Calculated properties

DFT-r2SCAN run on cubic AuHfNi4 [F-43m, no. 216], neutral antisite Au on the Ni sublattice, 24 atoms per supercell finished: mean radial shift ⟨Δr⟩ of the defect's first neighbours (negative if inward) = 0.075 Å, largest displacement magnitude among host-lattice atoms = 0.083 Å
DFT-PBEsol run on CdZn6Te7 [R3m], neutral Te vacancy (site 3 of 7), 42-atom cell finished: mean radial shift ⟨Δr⟩ of the defect's first neighbours (negative if inward) = -0.395 Å, largest displacement magnitude among host-lattice atoms = 0.891 Å
DFT-r2SCAN run on trigonal CoS2Ti6 [P31m, no. 157], neutral Ti vacancy (11-fold site), 27 atoms per supercell finished: mean radial shift ⟨Δr⟩ of the defect's first neighbours (negative if inward) = -0.039 Å, largest displacement magnitude among host-lattice atoms = 0.204 Å
DFT-r2SCAN run on hexagonal Fe3GaGe2 [P6/mmm, no. 191], neutral Ge vacancy, 36 atoms per supercell finished: mean radial shift ⟨Δr⟩ of the defect's first neighbours (negative if inward) = -0.018 Å, largest displacement magnitude among host-lattice atoms = 0.093 Å
DFT-HSE06 run on Cd3Zn3S4Te2 [Cm], neutral Te-on-Zn antisite (site 1 of 3), 36-atom cell finished: mean radial shift ⟨Δr⟩ of the defect's first neighbours (negative if inward) = 0.202 Å, largest displacement magnitude among host-lattice atoms = 0.503 Å
DFT-r2SCAN run on GaAl3N4 [P-1], neutral Al vacancy (site 2 of 3), 32-atom cell finished: mean radial shift ⟨Δr⟩ of the defect's first neighbours (negative if inward) = 0.097 Å, largest displacement magnitude among host-lattice atoms = 0.105 Å
DFT-r2SCAN run on tetragonal Ge3Ir4La2Rh [P-4m2, no. 115], neutral antisite Ir on the Ge sublattice (4-fold site), 30 atoms per supercell finished: mean radial shift ⟨Δr⟩ of the defect's first neighbours (negative if inward) = 0.131 Å, largest displacement magnitude among host-lattice atoms = 0.187 Å
DFT-r2SCAN run on hexagonal AsHfSbZr [P-6m2, no. 187], neutral Hf vacancy, 32 atoms per supercell finished: mean radial shift ⟨Δr⟩ of the defect's first neighbours (negative if inward) = -0.075 Å, largest displacement magnitude among host-lattice atoms = 0.087 Å
DFT-PBEsol run on NiSbYb half-Heusler, neutral antisite Yb on the Ni sublattice, 24 atoms per supercell finished: mean radial shift ⟨Δr⟩ of the defect's first neighbours (negative if inward) = 0.164 Å, largest displacement magnitude among host-lattice atoms = 0.179 Å
DFT-r2SCAN run on cubic Ba2FeO6Ti [Fm-3m, no. 225], neutral Fe vacancy, 40 atoms per supercell finished: mean radial shift ⟨Δr⟩ of the defect's first neighbours (negative if inward) = 0.182 Å, largest displacement magnitude among host-lattice atoms = 0.182 Å
DFT-r2SCAN run on Nb2W2MoC5 [P3m1], neutral W-on-Mo antisite, 40-atom cell finished: mean radial shift ⟨Δr⟩ of the defect's first neighbours (negative if inward) = -0.005 Å, largest displacement magnitude among host-lattice atoms = 0.007 Å
DFT-r2SCAN run on monoclinic AcK2LaS4 [P2/m, no. 10], neutral Ac vacancy, 32 atoms per supercell finished: mean radial shift ⟨Δr⟩ of the defect's first neighbours (negative if inward) = 0.102 Å, largest displacement magnitude among host-lattice atoms = 0.123 Å
DFT-r2SCAN run on trigonal AgAuIn3PtY3 [P3, no. 143], neutral antisite Ag on the In sublattice, 27 atoms per supercell finished: mean radial shift ⟨Δr⟩ of the defect's first neighbours (negative if inward) = 0.009 Å, largest displacement magnitude among host-lattice atoms = 0.087 Å
DFT-r2SCAN run on ScHfGa6 [P4/mmm], neutral Sc-on-Ga antisite (next to 8 Ga and 4 Hf), 32-atom cell finished: mean radial shift ⟨Δr⟩ of the defect's first neighbours (negative if inward) = 0.019 Å, largest displacement magnitude among host-lattice atoms = 0.157 Å
DFT-r2SCAN run on monoclinic Au4Cu2Sr3 [C2/m, no. 12], neutral Cu vacancy, 27 atoms per supercell finished: mean radial shift ⟨Δr⟩ of the defect's first neighbours (negative if inward) = 0.037 Å, largest displacement magnitude among host-lattice atoms = 0.044 Å
DFT-PBEsol run on YbCuAl2 [C2/m], neutral Cu vacancy (site 2 of 2), 36-atom cell finished: mean radial shift ⟨Δr⟩ of the defect's first neighbours (negative if inward) = -0.063 Å, largest displacement magnitude among host-lattice atoms = 0.092 Å
DFT-r2SCAN run on CrTiVSe4 [P1], neutral V-on-Ti antisite, 35-atom cell finished: mean radial shift ⟨Δr⟩ of the defect's first neighbours (negative if inward) = -0.007 Å, largest displacement magnitude among host-lattice atoms = 0.060 Å
DFT-r2SCAN run on tetragonal Al6NbV [P4/mmm, no. 123], neutral Al vacancy (next to 8 Al and 4 V), 32 atoms per supercell finished: mean radial shift ⟨Δr⟩ of the defect's first neighbours (negative if inward) = -0.016 Å, largest displacement magnitude among host-lattice atoms = 0.078 Å
DFT-r2SCAN run on cubic OSc6Sn2 [Fm-3m, no. 225], neutral Sn vacancy, 36 atoms per supercell finished: mean radial shift ⟨Δr⟩ of the defect's first neighbours (negative if inward) = 0.046 Å, largest displacement magnitude among host-lattice atoms = 0.091 Å
DFT-r2SCAN run on Pd2Ge [I4/mmm], neutral Pd-on-Ge antisite, 24-atom cell finished: mean radial shift ⟨Δr⟩ of the defect's first neighbours (negative if inward) = 0.106 Å, largest displacement magnitude among host-lattice atoms = 0.191 Å
DFT-PBEsol run on orthorhombic Hg4SeTe3 [Pmn21, no. 31], neutral Te vacancy (site 2 of 2), 32 atoms per supercell finished: mean radial shift ⟨Δr⟩ of the defect's first neighbours (negative if inward) = -0.197 Å, largest displacement magnitude among host-lattice atoms = 2.528 Å
DFT-r2SCAN run on hexagonal Ga2Pt3Sr [P6/mmm, no. 191], neutral antisite Ga on the Pt sublattice, 36 atoms per supercell finished: mean radial shift ⟨Δr⟩ of the defect's first neighbours (negative if inward) = -0.032 Å, largest displacement magnitude among host-lattice atoms = 0.153 Å
DFT-r2SCAN run on monoclinic Cd2MgTe6Zn3 [Cm, no. 8], neutral Cd vacancy (site 1 of 2), 36 atoms per supercell finished: mean radial shift ⟨Δr⟩ of the defect's first neighbours (negative if inward) = -0.258 Å, largest displacement magnitude among host-lattice atoms = 0.307 Å
DFT-r2SCAN run on tetragonal Bi2K2Sc2Se [I4/mmm, no. 139], neutral Se vacancy, 35 atoms per supercell finished: mean radial shift ⟨Δr⟩ of the defect's first neighbours (negative if inward) = -0.116 Å, largest displacement magnitude among host-lattice atoms = 0.116 Å